First-principles data

The reaction SiMe3(NMe2) → SiC4H12N* + CH3* (SiMe3(NMe2) = (dimethylamino)trimethylsilane) on bare WC(0001), ending in W (cell footprint 0.88 nm²) was studied in optB88-vdW//r2SCAN+rVV10 (remark: not checked against measurements), where its reaction energy from the separated reactants to the adsorbed products, with the surface annealed equals -2.60 eV.
Within HSE06 on r2SCAN geometries, bulk SiGe (F-43m) in which 1.56% of the silicon sites are occupied by antimony (impurity density 3.7×10²⁰ cm⁻³) (ordered alloy, periodic dopants in charge state q = 0, undoped lattice parameters from r2SCAN, w/o SOC) (remark: not checked against measurements) is found to have a Fermi energy referenced to the CBM (RBA, dopant-free host, same electron density) of 0.155 eV and a g(E$_F$) of the undoped host in the rigid-band model at equal electron concentration of 3.6e+21 per eV per cm³.
The reaction O-SiMe2(NMe2)* + H → O-SiMe(NMe2)* + CH4 (ligand's removal by a hydrogen atom; following O-H* + SiMe2(NMe2)2 → O-SiMe2(NMe2)* + HNMe2; the grafted Si is bonded to one O of the surface) on α-cristobalite SiO2(101) with 4.9 single silanols per nm² (1.63 nm² cell) was studied in r2SCAN+rVV10, where its difference in zero-point energy between the transition state and the adsorbed state equals 0.06 eV, its ΔZPE of the transition state relative to the separated reactants equals 0.09 eV, its zero-point vibrational contribution to ΔE$_{ads}$ in the pre-reaction state equals 0.02 eV and its change in the reaction energy on including ZPE, for separated reactants going to separated products equals 0.20 eV.
Within HSE06-D3(BJ)//r2SCAN+rVV10, the etch step (*O)(*Si)(*SiH)SiF + HF(g) + H2O(g) → (*O)(*SiH)SiF2 + *SiH + H2O(g) (HF breaking the Si-Si back bond, with H2O as the proton's relay; O inserted in one of its back bonds) on dimerized Si(100)-(2×1) with one terminal Si-H bond per dimer atom (computational cell spanning 1.18 nm² in the surface plane) (remark: its k-points omit Γ, so the gap may be too wide) is found to have a calculated E$_{gap}$ (thin slab, incl. surface states, before reaction) of 2.28 eV, a highest occupied level of the slab relative to the vacuum level before reaction of -5.82 eV, an E$_{LUMO}$ − E$_{vac}$ of the slab before reaction of -3.54 eV, a calculated gap between the highest occupied and lowest unoccupied levels of the thin slab, surface states included, after the step and loss of any gaseous product of 2.32 eV, a vacuum-referenced energy of the slab's highest occupied state after reaction and desorption of any volatile product of -5.91 eV and a bottom of the slab's unoccupied states relative to vacuum at the end of the step, with any evolved gas removed of -3.59 eV.
A C–C defect pair (C$_\text{i}$–C$_\text{i}$) in C (space group Fd$\bar{3}$m) (lowest-energy configuration for each charge state) was studied in r2SCAN meta-GGA, where its acceptor level (0/-) above E$_v$ equals 4.10 eV, its dε(0/-1)/dP, referenced to the VBM equals 11 meV/GPa and its pressure coefficient of the (0/-1) transition level relative to the conduction band, as depth below the CBM equals -6 meV/GPa.
The reaction MoCl5 → MoCl4* + Cl* at a full inhibitor layer of trichloro(propyl)silane (bound by Si(nPr)Cl3 → SiC3H7Cl2* + Cl*; 1.7 per nm²), less one molecule per cell, on clean TiN(100) surface (cell footprint 1.78 nm²) was studied in rev-vdW-DF2//r2SCAN+rVV10 (remark: not checked against measurements; an unconfirmed saddle; its electronic state is in doubt), where its transition-state energy relative to the separated reactants equals -4.11 eV, its E$_{TS}$ − E$_{IS}$, with the adsorbed state as initial state (IS) equals 0.92 eV and its ΔE$_{TS}$ = E$_{TS}$(with inhibitor) − E$_{TS}$(without inhibitor), best site on each surface equals 0.71 eV.
an isolated neutral Ga–Xe atom pair (pair energy minus the sum of the isolated-atom energies, lowest state found) was studied in scalar-relativistic LDA (remark: not checked against measurements), where its interatomic potential at 0.7 Å equals 795.0 eV, its interatomic potential at 0.8 Å equals 482.7 eV, its interatomic potential at 0.9 Å equals 295.7 eV, its interatomic potential at 1 Å equals 186.1 eV, its interatomic potential at 1.1 Å equals 121.2 eV and its interatomic potential at 1.2 Å equals 81.26 eV.
Within rev-vdW-DF2//r2SCAN+rVV10, adsorbed BCl$_3$ on the Si$_{0.5}$Ge$_{0.5}$(100)-2×1 surface with singly H-terminated dimers (one H per dimer atom) (not dissociated, surface concentration 0.82E14 cm-2) (remark: not checked against measurements; one random arrangement of the alloy) is found to have an adsorbate binding energy E$_b$ (more negative = stronger binding) of -0.27 eV.
CO on Si-terminated MnP-type RhSi(011), axes b < a < c was studied in detailed balance with unit sticking on optB88-vdW//rev-vdW-DF2 (remark: the same calculation in rev-vdW-DF2 missed its lab check on binding energies), where its log10 of the thermal desorption rate constant k$_{des}$ in s⁻¹ at 200 °C equals 3.6, its log10 of the thermal desorption rate constant k$_{des}$ in s⁻¹ at 300 °C equals 5.7 and its log10 of the thermal desorption rate constant k$_{des}$ in s⁻¹ at 400 °C equals 7.2.
Within RPBE, the asymmetric 52.2° grain boundary (3 -4 0)/(2 -11 10) (Σ75) in L12 Al3Sc (remark: not checked against measurements) is found to have a γ$_{GB}$ of 0.97 J m-2.
interstitial C at the asymmetric 61.9° grain boundary (1 -5 5)/(-7 -1 1) (Σ17) in fluorite CoSi2 (site ranked 35 of 107 from the most stable by a learned potential, 0.99 solute atoms per nm²) was studied in r2SCAN meta-GGA (remark: it moved off that site as it relaxed; may depend on the cell's size), where its minimum C–Si separation equals 1.84 Å, its C solute Bader net charge equals -2.36 e and its Voronoi volume of the C solute equals 10.0 Å³.
Within r2SCAN meta-GGA, C incorporated on the O sublattice (C$_\text{O}$) in ordered Hf$_{0.5}$Zr$_{0.5}$O$_2$ (space group Pc) (polar orthorhombic, layer-by-layer Hf/Zr ordering on (001), defect charge -2, O site (nearest neighbors: 2 Hf at 2.12–2.24 Å, 2 Zr at 2.15–2.26 Å)) is found to have an avg. Bader charge (2 Hf sites, 2.1 Å from defect center) of 2.52 e, an avg. Bader charge (2 Zr sites, 2.1 Å from defect center) of 2.48 e, an avg. Bader charge (3 O sites, 2.6 Å from defect center) of -1.33 e, a net Bader charge of one oxygen atom located 2.7 Å from the centre of the defect of -1.34 e, a net Bader charge of one oxygen atom located 2.8 Å from the centre of the defect of -1.33 e and an avg. Bader charge (2 O sites, 2.9 Å from defect center) of -1.32 e.
an isolated neutral Cl–Ca atom pair (lowest-energy state found, ratio of the interatomic potential to the unscreened nuclear repulsion) was studied in scalar-relativistic r2SCAN (remark: not checked against measurements), where its screening function at an interatomic distance of 1.6 Å equals 0.00190, its screening function at an interatomic distance of 1.8 Å equals -9.72e-05 and its screening function at an interatomic distance of 2 Å equals -0.00131.
An O atom (bonded to 1 In, 1 Ga and 2 Zn; 3.27 Å from the defect) at interstitial H (charge -1; as a hydroxyl; nearest metals Zn at 2.2 Å, Zn at 2.4 Å, In at 2.8 Å, Ga at 2.9 Å and Zn at 3.1 Å) in non-crystalline InGaZnO$_4$ was studied in HSE06 on r2SCAN geometries (remark: such values missed their lab check; a learned potential made the glass; metals trap two of the electrons, and in HSE06 such forms are almost never as stable as charge +1; includes a lasting rearrangement of the glass), where its ¹⁷O quadrupolar coupling constant C_Q equals 1.47 MHz.
W(cyclo[CCHCHCHCH])Cp adsorbed on W(110) was studied in rev-vdW-DF2 (remark: this method missed its lab check), where its formation energy relative to W(s), CH$_4$(g) and H$_2$(g) equals 8.27 eV.
regular O atom near the a-SiO$_2$/a-InGaZnO$_4$ interface (model 2) (1.2 Å into the amorphous InGaZnO4 from interface 1, total charge +1, reaction: O-H → H on another O, sought towards the channel's middle) was studied in r2SCAN meta-GGA (remark: one path at one site in one model; only H's modes are counted, with one too many at the saddle; not checked against measurements), where its zero-point energy correction to the forward activation energy, with hydrogen equals -0.108 eV, its forward-barrier shift from zero-point motion with deuterium equals -0.076 eV, its ZPE correction to the reverse activation energy (H) equals -0.102 eV, its zero-point shift of the backward barrier, ²H equals -0.072 eV, its change in reaction energy due to zero-point energy, for hydrogen equals -0.005 eV and its ZPE(final state) − ZPE(initial state), D isotope equals -0.004 eV.
An O atom (bonded to 2 In, 1 Ga and 1 Zn at 1.85 to 2.27 Å) in amorphous In-Ga-Zn oxide (In:Ga:Zn = 2:1:1) (defect-free, quenched sample 7) was studied in r2SCAN meta-GGA (remark: such values missed their lab check; a learned potential made the glass), where its ¹⁷O quadrupolar coupling constant C_Q equals 1.19 MHz and its asymmetry η$_Q$ of the quadrupole coupling tensor equals 0.81.
Ag on Mo's site in MoSi2 (space group I4/mmm) was studied in r2SCAN meta-GGA (remark: not checked against measurements; may not be converged with the cell's size), where its dissolution energy of Ag with elemental bulk Ag and Mo as reference states equals 4.50 eV.
the reaction AlCpI2* → AlI2* + (Cp)* on Al/Rh-terminated RhAl(110) was studied in harmonic transition-state theory on optB88-vdW//rev-vdW-DF2 (remark: the same calculation in rev-vdW-DF2 missed its lab check on barriers; a pose with a barely broken bond is lower; close to its periodic image, so may depend on the cell's size; the barrier may be far too high, as the path may not begin at the reactant's lowest pose; only an estimate, as no saddle converged), where its base-10 logarithm of the per-site reverse rate constant in s⁻¹ at 300 °C and unit coverages equals 3.8.
Within r2SCAN meta-GGA, the exchange of a solute Mg atom with a neighboring Al vacancy in Al (space group Fm$\bar{3}$m) (2.83 Å hop along (0, 0.5, 0.5) in fractional coordinates) (remark: not checked against measurements) is found to have a saddle-point energy relative to the initial state of 0.57 eV.
an isolated pair of neutral Rh and Pb atoms (lowest electronic state found, relative to the separate atoms) was studied in scalar-relativistic PBE0 (remark: not checked against measurements; lacks spin-orbit coupling, which matters here), where its interatomic potential at 1.8 Å equals 6.573 eV, its interatomic potential at 2 Å equals 0.568 eV, its interatomic potential at 2.2 Å equals -1.626 eV and its interatomic potential at 2.4 Å equals -2.238 eV.
Within DFT (PBEsol), one adsorbed Cu atom at a step along the close-packed direction of Cu(100) with an alternating Cu–W edge (remark: the added element's arrangement is assumed) is found to have a first-neighbor distance to Cu at the foot of the step of 2.41 Å, an adatom Bader charge at the step's foot of -0.06 e and an absolute Hirshfeld spin moment at the foot of the step of 0.06 μ_B.
Within transition-state theory with Eckart tunneling on r2SCAN-D4//ωB97X-D3(BJ), the gas-phase reaction Mo(N(CH3)2)4 + cyclo[CH2SiH2CH2SiH2] → Mo(CH2SiH2CH2SiH2N(CH3)2)(N(CH3)2)3 (second reactant: a molecular model of a carbosilane ring of two Si; surface modeled: a low-k organosilicate) (remark: not checked against measurements; another of the model's groups binds in the highest saddle, which may lie too low) is found to have a log10 k at 100 °C (high-pressure limit, k in cm³ molecule⁻¹ s⁻¹) of -25.0, a log10 k at 200 °C (high-pressure limit, k in cm³ molecule⁻¹ s⁻¹) of -23.1, a log10 k at 300 °C (high-pressure limit, k in cm³ molecule⁻¹ s⁻¹) of -21.9 and a log10 k at 400 °C (high-pressure limit, k in cm³ molecule⁻¹ s⁻¹) of -21.0.
AlN (wurtzite), Ca content 12.5% and Si content 12.5% of cation sites (σ = 0, monodomain, single SQS configuration, Al$_{36}$Ca$_6$Si$_6$N$_{48}$) was studied in r2SCAN meta-GGA (remark: not checked against measurements), where its C11 equals 329 GPa, its C12 equals 133 GPa, its C13 equals 105 GPa, its C33 equals 317 GPa and its C44 equals 99 GPa.
Within ωB97M-V with measured sublimation enthalpies and rev-vdW-DF2's formation energy of the solid, the reaction Pt(CH3)2(cod)(g) + 2 SiH2Cl2(g) → PtSi(s) + CH2CHCCH(g) + SiCl2(g) + 2 C2H2(g) + 3 H2(g) + 2 CH3(g) + 2 HCl(g) (cod: 1,5-cyclooctadiene) (remark: this method missed its lab check) is found to have a ΔH$_{rxn}$(298 K) of 11.00 eV.
Within transition-state theory on ωB97M(2)//PBE0-D3(BJ), the gas-phase reaction ZrCl3(OtBu) → ZrCl3(OH) + Me2C=CH2 (remark: not checked against measurements) is found to have a decadic logarithm of k∞ in s⁻¹ at a temperature of 200 °C of -7.7, a decadic logarithm of k∞ in s⁻¹ at a temperature of 300 °C of -3.9 and a decadic logarithm of k∞ in s⁻¹ at a temperature of 400 °C of -1.3.
the gas-phase reaction InH2Br → InH2 + Br was studied in a collision-limit estimate on ωB97M(2)//PBE0-D3(BJ) (remark: not checked against measurements), where its upper bound on log10(k∞/s⁻¹) at 200 °C equals -23.8, its upper bound on log10(k∞/s⁻¹) at 300 °C equals -16.9 and its upper bound on log10(k∞/s⁻¹) at 400 °C equals -12.0.
S substituting for Ru at the coincidence interface of RuAl(110) with Si-terminated 3C-SiC(111) (substituting on the most open Ru site, one solute atom per 1.64 nm², matched at 13:20 surface cells, rotated by 16.1°, SiC strained by 0.8% and -1.3%) was studied in r2SCAN meta-GGA (remark: not checked against measurements; an idealized interface, with no sites tried inside the SiC; the host has moments that may be an artifact; the solute relaxes over 1 Å off that site), where its E$_{seg}$ vs. substitutional solute in bulk RuAl (E$_{seg}$ < 0: segregation favored) equals -0.75 eV.
Within r2SCAN+rVV10, the reaction O-H* + MoCl5 → O-MoCl4* + HCl at a full inhibitor layer of ethanol (bound by EtOH + OH* → C2H5O* + H2O; 5.9 per nm²) on amorphous HfO2 with 6.7 OH per nm² (1.19 nm² cell) (remark: not checked against measurements; from a constrained structure, not a true saddle; one patch of a glass that a learned potential made) is found to have a transition-state energy relative to the separated reactants of 0.19 eV, an E$_{TS}$ − E$_{IS}$, with the adsorbed state as initial state (IS) of 0.88 eV and a ΔE$_{TS}$ = E$_{TS}$(with inhibitor) − E$_{TS}$(without inhibitor), best site on each surface of 2.13 eV.
Within scalar-relativistic Hartree-Fock, an isolated neutral Al–Hg atom pair (pair energy minus the sum of the isolated-atom energies, lowest state found) (remark: not checked against measurements) is found to have an interatomic potential at 0.25 Å of 9766.8 eV, an interatomic potential at 0.3 Å of 6267.8 eV, an interatomic potential at 0.35 Å of 4229.4 eV, an interatomic potential at 0.4 Å of 2956.8 eV, an interatomic potential at 0.45 Å of 2112.0 eV and an interatomic potential at 0.5 Å of 1534.9 eV.
The reaction Hf(NEtMe)4 → Hf(NEtMe)3* + NEtMe* (Hf(NEtMe)4 = tetrakis(ethylmethylamido)hafnium) at a full inhibitor layer of (dimethylamino)trimethylsilane (bound by SiMe3(NMe2) → SiC5H14N* + ½ H2; 1.9 per nm²) on bare ruthenium(0001) (cell footprint 1.57 nm²) was studied in rev-vdW-DF2//r2SCAN+rVV10 (remark: not checked against measurements; from a constrained structure, not a true saddle; the inhibitors move aside, over an unknown barrier), where its transition-state energy relative to the separated reactants equals 2.03 eV, its E$_{TS}$ − E$_{IS}$, with the adsorbed state as initial state (IS) equals 2.63 eV and its ΔE$_{TS}$ = E$_{TS}$(with inhibitor) − E$_{TS}$(without inhibitor), best site on each surface equals 4.35 eV.
Within r2SCAN-D4//ωB97X-D3(BJ), the gas-phase dissociative electron attachment e⁻ + SiH2Et2 → SiH2Et + C2H5⁻ (remark: not checked against measurements) is found to have an E$_{th}$ (thermochemical, 0 K) of 3.73 eV.